r2SCAN+U run on FeCr(BO3)2 (No. 148) finished: average volume per atom = 8.8 Å3/atom